First-principles data

According to hybrid DFT (HSE06), tetragonal FePt2Ni (space group P4/mmm, tetragonal) (+1.5% (001) biaxial strain) has a net spin moment of 1.43 μB/atom.